At the DD-PBE0 on HSE06 geometries level, the gallium–indium complex (Ga(Sn)–In(Sn)) in rutile tin(IV) oxide (charge -1, spin 1/2, about Cs symmetry, nucleus: Sn with 6 O at 2.06 to 2.08 Å, 4.79 Å from the atom with the most spin, mean of 2 alike) (remark: the isotropic part lacks core polarization) shows a Fermi contact term of the ¹¹⁹Sn hyperfine interaction of 10.6 MHz and an axial component b of the tin-119 hyperfine tensor (A∥ = A_iso + 2b) of -0.79 MHz.